Calculated properties

F (#166), pressurized to 6 GPa
functional: r2SCAN+D3(BJ)
remark: without LO-TO splitting
highest zone-center phonon: 1037 cm-1

Ti3Sn (#221), -1.6% (001) biaxial strain
functional: r²SCAN
remark: without LO-TO splitting
highest zone-center phonon: 263 cm-1